DFT results

Crystal  Symmetry  Method  Mean net atomic charge of Sm from Bader analysis [e]  Mean net atomic charge of Os from Bader analysis [e]  Mean net atomic charge of B from Bader analysis [e]
Os4SmB4  P42/n  DFT (r2SCAN)  1.72  -0.26  -0.17